cubic Sc2O3 (space group Ia-3), Mo on Sc's site, on the 8a site with 6 O neighbours at a mean 2.12 Å, with the pure elements as reservoirs; rev-vdW-DF2 with HSE06 band edges (remark: not checked against measurements); midgap formation energy: 5.35 eV; equilibrium charge state for a mid-gap Fermi level: 1 e
tetragonal GeSi3 (space group #115), copper at an interstitial site (Cu_i), ordered alloy, chemical potentials referenced to the elemental phases; HSE06 hybrid DFT (remark: a lower state may be missing; not checked against measurements); midgap formation energy: 1.33 eV; equilibrium charge state for a mid-gap Fermi level: 1 e; energy of formation for net charge +1 with the electron chemical potential at the VBM: 0.87 eV; energy of formation for net charge 0 with the electron chemical potential at the VBM: 1.64 eV
γ-InSe (space group #160), substitutional arsenic on the selenium site (As_Se), at the 3a Wyckoff position, CN = 3 (In), d_avg = 2.65 Å, Δμi = 0 for all exchanged species, referenced to the pure elements; HSE06 hybrid DFT (remark: not checked against measurements); midgap formation energy: 1.44 eV; equilibrium charge state for a mid-gap Fermi level: -1 e; energy of formation for net charge 0 with the electron chemical potential at the VBM: 1.87 eV; energy of formation for net charge -1 with the electron chemical potential at the VBM: 2.02 eV
ZnInGaO4 (space group R3m), Cr on Zn's site, with the pure elements as reservoirs; rev-vdW-DF2 with HSE06 band edges (remark: not checked against measurements); midgap formation energy: -2.38 eV; equilibrium charge state for a mid-gap Fermi level: 2 e
InAs, sodium at an interstitial site (Na_i), chemical potentials referenced to the elemental phases; rev-vdW-DF2 with HSE06 band edges (remark: a lower state may be missing; not checked against measurements); midgap formation energy: -0.35 eV; equilibrium charge state for a mid-gap Fermi level: 1 e
cubic Y2O3 (space group #206), substitutional sulfur on the oxygen site (S_O), chemical potentials referenced to the elemental phases; r2SCAN with HSE06 band edges (remark: not checked against measurements); midgap formation energy: 3.92 eV; equilibrium charge state for a mid-gap Fermi level: 0.00 e
CuAu-I GaAlAs2, substitutional platinum on the aluminum site (Pt_Al), ordered alloy, chemical potentials referenced to the elemental phases; HSE06 hybrid DFT (remark: a hybrid suits this metal reservoir poorly; not checked against measurements); midgap formation energy: 2.31 eV; equilibrium charge state for a mid-gap Fermi level: -1 e; energy of formation for net charge +1 with the electron chemical potential at the VBM: 2.02 eV; energy of formation for net charge 0 with the electron chemical potential at the VBM: 2.40 eV; energy of formation for net charge -1 with the electron chemical potential at the VBM: 3.23 eV; energy of formation for net charge -2 with the electron chemical potential at the VBM: 4.76 eV
rutile MgF2 (space group #136), substitutional sulfur on the fluorine site (S_F), chemical potentials referenced to the elemental phases; rev-vdW-DF2 with HSE06 band edges (remark: not checked against measurements); midgap formation energy: 7.40 eV; equilibrium charge state for a mid-gap Fermi level: 0.00 e
cassiterite (SnO2), substitutional palladium on the tin site (Pd_Sn), chemical potentials referenced to the elemental phases; HSE06 hybrid DFT (remark: a hybrid suits this metal reservoir poorly; not checked against measurements); midgap formation energy: 4.57 eV; equilibrium charge state for a mid-gap Fermi level: 0.00 e; energy of formation for net charge +1 with the electron chemical potential at the VBM: 4.36 eV; energy of formation for net charge 0 with the electron chemical potential at the VBM: 4.57 eV; energy of formation for net charge -1 with the electron chemical potential at the VBM: 7.41 eV
alpha-GeTe (space group #160), argon at an interstitial site (Ar_i), chemical potentials referenced to the elemental phases; rev-vdW-DF2 with HSE06 band edges (remark: a lower state may be missing; the guest may have taken a host atom's site; not checked against measurements); midgap formation energy: 2.86 eV; equilibrium charge state for a mid-gap Fermi level: 0.00 e
cristobalite-like GeSe2 (space group I-42d), C on Se's site, with the pure elements as reservoirs; r2SCAN+rVV10 with HSE06 band edges (remark: not checked against measurements); midgap formation energy: 4.24 eV; equilibrium charge state for a mid-gap Fermi level: -1 e
BN (space group No. 216), B-site Cu, with the pure elements as reservoirs; r2SCAN with HSE06 band edges (remark: not converged with the cell's size; not checked against measurements); midgap formation energy: 7.84 eV; equilibrium charge state for a mid-gap Fermi level: -1 e
GeAsSe (space group Pnna), interstitial Cu, with the pure elements as reservoirs; r2SCAN+rVV10 with HSE06 band edges (remark: a lower state may be missing; not checked against measurements); midgap formation energy: 0.44 eV; equilibrium charge state for a mid-gap Fermi level: 1 e
wurtzite BeO (space group #186), substitutional lithium on the beryllium site (Li_Be), chemical potentials referenced to the elemental phases; r2SCAN with HSE06 band edges (remark: not checked against measurements); midgap formation energy: 1.16 eV; equilibrium charge state for a mid-gap Fermi level: -1 e
zinc-blende GaP (space group F-43m), Ta on Ga's site, with the pure elements as reservoirs; r2SCAN with HSE06 band edges (remark: not checked against measurements); midgap formation energy: 1.95 eV; equilibrium charge state for a mid-gap Fermi level: 0.00 e
Pb2ZrTiO6 (space group R3m), interstitial Na, with the pure elements as reservoirs; HSE06 hybrid DFT (remark: a lower state may be missing; not checked against measurements); midgap formation energy: 0.56 eV; equilibrium charge state for a mid-gap Fermi level: 1 e; energy of formation for net charge +1 with the electron chemical potential at the VBM: -1.41 eV; energy of formation for net charge 0 with the electron chemical potential at the VBM: 1.69 eV
cubic In3AlAs4 (space group #215), substitutional antimony on the indium site (Sb_In), ordered alloy, chemical potentials referenced to the elemental phases; rev-vdW-DF2 with HSE06 band edges (remark: not checked against measurements); midgap formation energy: 1.38 eV; equilibrium charge state for a mid-gap Fermi level: 2 e
zinc-blende GaAs (space group F-43m), interstitial Si, with the pure elements as reservoirs; r2SCAN with HSE06 band edges (remark: a lower state may be missing; not checked against measurements); midgap formation energy: 4.15 eV; equilibrium charge state for a mid-gap Fermi level: 2 e
zinc-blende CdS, substitutional phosphorus on the cadmium site (P_Cd), chemical potentials referenced to the elemental phases; r2SCAN with HSE06 band edges (remark: not checked against measurements); midgap formation energy: 2.88 eV; equilibrium charge state for a mid-gap Fermi level: 1 e
alpha-As2Se3, substitutional antimony on the arsenic site (Sb_As), Wyckoff 4e, CN = 3 (Se), ⟨d⟩ = 2.43 Å, μ = μ(pure element) for each species; HSE06 hybrid DFT (remark: not checked against measurements); midgap formation energy: -0.23 eV; equilibrium charge state for a mid-gap Fermi level: 0.00 e; energy of formation for net charge 0 with the electron chemical potential at the VBM: -0.23 eV
α-TeO2 (space group #92), substitutional chlorine on the oxygen site (Cl_O), chemical potentials referenced to the elemental phases; rev-vdW-DF2 with HSE06 band edges (remark: not checked against measurements); midgap formation energy: 1.56 eV; equilibrium charge state for a mid-gap Fermi level: 1 e
orthorhombic HfZrO4 (space group #65), tungsten at an interstitial site (W_i), chemical potentials referenced to the elemental phases; rev-vdW-DF2 with HSE06 band edges (remark: a lower state may be missing; not checked against measurements); midgap formation energy: 2.84 eV; equilibrium charge state for a mid-gap Fermi level: 3 e
alpha-Al2O3 (space group #167), substitutional potassium on the aluminum site (K_Al), chemical potentials referenced to the elemental phases; HSE06 hybrid DFT (remark: not checked against measurements); midgap formation energy: 8.01 eV; equilibrium charge state for a mid-gap Fermi level: -2 e; energy of formation for net charge -1 with the electron chemical potential at the VBM: 13.96 eV; energy of formation for net charge -2 with the electron chemical potential at the VBM: 16.12 eV
tetragonal HfSiO4 (space group #141), substitutional ruthenium on the hafnium site (Ru_Hf), chemical potentials referenced to the elemental phases; r2SCAN with HSE06 band edges (remark: not checked against measurements); midgap formation energy: 10.48 eV; equilibrium charge state for a mid-gap Fermi level: -1 e